DFT results

Within r2SCAN+rVV10 with HSE06 band edges, the cubic CoCr2O4(100)/cubic InAs(100) interface, coincidence cell 2 is found to have an Ev(CoCr2O4) - Ev(InAs) of -1.17 eV and an Ec(CoCr2O4) - Ec(InAs) of 2.39 eV.
Within PBEsol, Hf2NZn (#194) is found to have a density of 11.87 g/cm^3, an energy relative to competing phases of 85 meV/atom and a N(EF) of 0.39 per eV per atom.
Within r2SCAN+rVV10, a fcc Au(100)/tetragonal RbN3(112) stack (remark: this method failed a lab check: work of separation) is found to have an ideal work of separation (W_sep) of 0.495 J m-2.
Within r2SCAN+rVV10 with HSE06 band edges, the orthorhombic TlI(111)/cubic Si(111) interface is found to have an Ev(TlI) - Ev(Si) of -0.751 eV and an Ec(TlI) - Ec(Si) of 0.384 eV.
Pnma Sb2S3(100) on I4/mmm K2HgO2(001) was studied in r2SCAN+rVV10, where its ideal work of separation (W_sep) equals 0.214 J m-2, its closest atomic contact across the interface equals 3.30 Å and its interfacial dipole equals 0.954 eV.
Within r2SCAN+rVV10, P213 RuSi(100) on P2/c MgWO4(010) is found to have an ideal work of separation (W_sep) of 0.977 J m-2, a closest atomic contact across the interface of 1.75 Å and an interfacial dipole of 0.523 eV.
Pnma NiGe(001) on Pbcn Rh2O3(100) was studied in r2SCAN+rVV10, where its closest atomic contact across the interface equals 1.84 Å and its interfacial dipole equals -0.108 eV.
Within r2SCAN+rVV10, a tetragonal Ba2PbO4(001)/cubic InP(110) stack, coincidence cell 2 is found to have an ideal work of separation (W_sep) of 0.841 J m-2, a closest atomic contact across the interface of 1.60 Å and an interfacial dipole of -2.38 eV.
a hexagonal Nb4AlC3(0001)/cubic ZnS(110) stack was studied in r2SCAN+rVV10, where its closest atomic contact across the interface equals 2.49 Å and its interfacial dipole equals 0.356 eV.
Within r2SCAN+rVV10 with HSE06 band edges, P4/mmm TiAl(001) on P63/mmc MoS2(0001), fit 2 (remark: this method failed a lab check: a barrier's change between two metals on one substrate) is found to have a Schottky barrier height for electrons of 0.772 eV and a Schottky barrier height for holes of 0.674 eV.
the hexagonal SrAs(10-10)/scheelite-type SrZnF4(101) interface was studied in r2SCAN+rVV10 with HSE06 band edges, where its Ev(SrAs) - Ev(SrZnF4) equals 5.68 eV and its Ec(SrAs) - Ec(SrZnF4) equals -1.40 eV.
Within r2SCAN+rVV10, Im-3m Na(110) on P63/mmc Tl(0001) is found to have an ideal work of separation (W_sep) of 0.776 J m-2, a closest atomic contact across the interface of 3.09 Å and a work function of Na minus that of Tl of -0.733 eV.
Within r2SCAN+rVV10, an α-Al(111)/trigonal Ti3O(10-11) stack, coincidence cell 3 is found to have an ideal work of separation (W_sep) of 3.44 J m-2, a closest atomic contact across the interface of 2.61 Å and a work function of Al minus that of Ti3O of 0.528 eV.
Within r2SCAN+rVV10, a half-Heusler TaRuSb(100)/cubic KMnF3(100) stack is found to have an ideal work of separation (W_sep) of 0.769 J m-2, a closest atomic contact across the interface of 2.28 Å and an interfacial dipole of 0.140 eV.
a cubic CaO(100)/SiO2(001) [P41212] stack was studied in r2SCAN+rVV10, where its closest atomic contact across the interface equals 1.69 Å and its interfacial dipole equals -3.95 eV.
Within r2SCAN+rVV10, the Cr(110)/zircon-type YPO4(100) interface is found to have a film–substrate separation of 1.78 Å.
Al5Mg3 (#164) (non-spin-polarized) was studied in r²SCAN, where its calculated bandgap equals 0.0 eV.
the ZrS3/SnSe2 vdW heterojunction was studied in r2SCAN+rVV10 with HSE06 band edges, where its Ec(ZrS3) - Ec(SnSe2) equals 0.388 eV.
Within r2SCAN+rVV10 with HSE06 band edges, the cubic LaN(100)/cubic SrTiO3(110) interface, coincidence cell 2 is found to have an Ev(LaN) - Ev(SrTiO3) of 2.72 eV and an Ec(LaN) - Ec(SrTiO3) of 0.0267 eV.
Within r2SCAN+rVV10 with HSE06 band edges, the cubic SrTiO3(110)/rhombohedral TlSbTe2(01-12) interface is found to have an Ev(SrTiO3) - Ev(TlSbTe2) of -3.02 eV and an Ec(SrTiO3) - Ec(TlSbTe2) of 0.206 eV.
Within r2SCAN+rVV10, a MoSi2-type TaNi2(001)/fcc Pt(100) stack is found to have an ideal work of separation (W_sep) of 5.12 J m-2, a closest atomic contact across the interface of 2.38 Å and a work function of TaNi2 minus that of Pt of -0.601 eV.
the tetragonal CuGaS2(110)/cubic TiNiSn(110) interface was studied in r2SCAN+rVV10 with HSE06 band edges, where its Ev(CuGaS2) - Ev(TiNiSn) equals -0.609 eV and its Ec(CuGaS2) - Ec(TiNiSn) equals 0.979 eV.
Within r2SCAN+rVV10 with HSE06 band edges, F-43m CdS(110) on P4mm BaTiO3(100) is found to have an Ev(CdS) - Ev(BaTiO3) of 1.56 eV and an Ec(CdS) - Ec(BaTiO3) of 0.386 eV.
Within r2SCAN+rVV10, an ε-GaSe(0001)/antifluorite Li2O(111) stack is found to have an ideal work of separation (W_sep) of 0.261 J m-2, a closest atomic contact across the interface of 2.82 Å and an interfacial dipole of 0.249 eV.
a defect chalcopyrite ZnAl2Se4(100)/SiO2(001) [I-42d] stack was studied in r2SCAN+rVV10, where its closest atomic contact across the interface equals 1.68 Å.
Within r²SCAN, Re in contact with Si(100) is found to have a specific interface energy γi of 0.995 J m-2.
Within r²SCAN, amorphous HfO2 covered by Hf3Mg (remark: a learned potential made the glass) is found to have an electrode work function (WF) after interface cleavage of 3.44 eV and a work per unit area to separate the interface without relaxation of 2.72 J m-2.
P63/mmc Na3As(10-11) on Fm-3m RbI(100) was studied in r2SCAN+rVV10, where its ideal work of separation (W_sep) equals 0.315 J m-2, its closest atomic contact across the interface equals 3.14 Å and its interfacial dipole equals 0.148 eV.
Within r2SCAN+rVV10, the K(110)/rhombohedral perovskite-type LaAlO3(11−20) interface (remark: this method failed a lab check: a work of adhesion's change between two substrates) is found to have a separation work of 0.500 J m-2, an adhesion work (no more than twice the surface energy of the metal) of 0.265 J m-2 and a contact angle of 0 degrees.
Within r2SCAN+rVV10, R-3m Bi2Se3(0001) on P42/nmc ZrO2(101) is found to have an ideal work of separation (W_sep) of 0.308 J m-2, a closest atomic contact across the interface of 3.06 Å and an interfacial dipole of -0.0869 eV.
Al5CuMo2 (#123) was studied in r²SCAN, where its E_f equals -0.3 eV atom⁻¹.
R-3m PdCoO2(01-12) on P21/c HfO2(11-1) was studied in r2SCAN+rVV10 (remark: this method failed a lab check: work of separation), where its ideal work of separation (W_sep) equals 1.75 J m-2.